Computed values

Within r2SCAN, the oxygen vacancy near the interface between Al2O3 and In-terminated InP(001) (5.8 Å into the amorphous Al2O3 from interface 2, the lower cation-terminated (001) face of InP against Al2O3, at a site bonded to 3 Al) (remark: one site in one model; the same calculation in HSE06 missed its lab check) is found to have an ε(+1/0) − E_VBM, InP of 0.94 eV.